In5Sn2Bi5 (space group C2/m, no. 12), Ge-for-Bi substitution (12-fold site), sublattice concentration 1/15
functional: GGA-PBEsol
substitution energy E_sub: 0.51 eV